DFT results

PBEsol run on CsRbNa2Cu2P2 (space group Pm) (remark: doubtful) finished: one-third of the trace of the high-frequency dielectric tensor = 8.115, isotropically averaged refractive index n(λ → ∞) = 2.849
r2SCAN run on Rb2TcF6 (rubidium technetium fluoride) (space group P-3m1), neutral rubidium self-interstitial (Rb_i), 27-atom cell, from the pure elements finished: ΔE_f = -0.08 eV
r2SCAN run on intermetallic ScTa2Ru (0 1 0) surface (space group Immm), 6.7 Å film finished: mean nearest-neighbour distance = 2.675 Å, slab thickness d between the centres of the outermost atoms = 4.517 Å, min. internuclear distance = 2.613 Å
v2-sregTM run on HfZrC (hafnium zirconium carbide) (space group P3m1), (11-20)-oriented surface, 6.5 Å film finished: average DOS within approximately ±0.2 eV of the Fermi level = 1.021 states/eV per atom